Computed values

r2SCAN gives MnNi₄Be₂Ga (P4/mmm, tetragonal) a largest local moment of 3.59 μ_B, a saturation magnetization of 0.00 T, a magnitude of the spin polarization at the Fermi level of 0.00 % and an energy of the lowest non-ferromagnetic order relative to the ferromagnetic state of -234 meV per magnetic atom.
r2SCANh predicts that La₅Ti₄RuO₁₈ (R3, rhombohedral) has a largest local moment of 1.53 μ_B and a saturation magnetization of 0.00 T.
r2SCAN gives Li₄AgNiO₃ (P4/mmm, tetragonal) (remark: the magnetic order is undecided) a largest local moment of 0.78 μ_B, a saturation magnetization of 0.00 T, a magnitude of the spin polarization at the Fermi level of 0.00 % and an energy of the lowest non-ferromagnetic order relative to the ferromagnetic state of -2 meV per magnetic atom.
r2SCAN predicts that Cu₂VO₅ (C2/c, monoclinic) (remark: the magnetic order is undecided) has a largest local moment of 0.87 μ_B, a saturation magnetization of 0.25 T, a magnitude of the spin polarization at the Fermi level of 95 % and an energy of the lowest non-ferromagnetic order relative to the ferromagnetic state of 1 meV per magnetic atom.
r2SCAN gives Li2Fe2Os2O9 (P-3c1) a largest local moment of 3.66 μ_B and a saturation magnetization of 0.00 T.
r2SCAN+U gives Ni₂TiO₄ (Fd3̄m, cubic) a largest local moment of 1.69 μ_B, a saturation magnetization of 0.64 T and an energy of the lowest non-ferromagnetic order relative to the ferromagnetic state of 1 meV per magnetic atom.
r2SCAN+rVV10 predicts that ZrRu2O7 (P21/c) has a largest local moment of 1.26 μ_B and a saturation magnetization of 0.00 T.
r2SCAN gives Cr3Ru4Zn (Im-3m) a largest local moment of 2.47 μ_B, a saturation magnetization of 0.13 T, a magnitude of the spin polarization at the Fermi level of 39 % and an energy of the lowest non-ferromagnetic order relative to the ferromagnetic state of -10 meV per magnetic atom.
r2SCAN+U predicts that orthorhombic CaVO3 (Pnma) has a largest local moment of 0.76 μ_B, a saturation magnetization of 0.00 T and an energy of the lowest non-ferromagnetic order relative to the ferromagnetic state of -27 meV per magnetic atom.
r2SCAN predicts that Mg2CrTiN4 (C2/m) (remark: the magnetic order is undecided) has a largest local moment of 1.88 μ_B, a saturation magnetization of 0.31 T and a magnitude of the spin polarization at the Fermi level of 100 %.
r2SCAN+U+rVV10 gives BiFe3O6 (Pc) a largest local moment of 3.91 μ_B and an energy of the lowest non-ferromagnetic order relative to the ferromagnetic state of -221 meV per magnetic atom.
HSE06 predicts that KLaTc2O6 (Cmmm) has a largest local moment of 1.51 μ_B, a saturation magnetization of 0.00 T and an energy of the lowest non-ferromagnetic order relative to the ferromagnetic state of -311 meV per magnetic atom.